Within LC-ωPBE-D3(BJ)/SMD//B3LYP-D4, the aqueous oxidation of the Ge-Si bond of GeH2-Si on an edge of a ten-atom cage cut from silicon and capped with H, as on a (100) face, with Si elsewhere (a cluster model of SiGe) by H2O2 (3 extra explicit H2O, [etchant] = 1 M, multistep oxidation pathway) (remark: this method missed its lab check; in ωB97M-V/SMD it lies below a neighboring minimum, so is no barrier from that side) is found to have a Gibbs free energy of the first transition state (Si-O bond formation and 2 H transfers) relative to the separated reactants at 25 °C of 105.2 kJ/mol.